Simulation summary

thermal (non-plasma) ALD of Co onto Co(0001) with sequential Co(tmeda)Cl2 and SiH4 exposures, Co(tmeda)Cl2 first, doses: 10 Pa for 2 s then 100 Pa for 10 s, with 5 s purges, tmeda: tetramethylethylenediamine by a mean-field microkinetic model on rev-vdW-DF2 (worse than guessing on published processes) (remark: this model missed its lab check; the model has no sink for the precursor's carbon, so any that stays limits growth; some by-products' volatility is assumed; saturation is unsure, as dense layers rebuild the surface; self-limited growth, with solid C favoured) => net growth per cycle of cobalt at a deposition temperature of 300 °C 6.5 atoms/nm²